1. As2 Ni1 Pr2 (P6_3/mmc): phonons alone in r2SCAN, at 300 K mean free path of electrons at 300 K in r2SCAN 8.3 nm
2. La3ThSi8 (P6/mmm): r2SCAN computed band gap 0.00 eV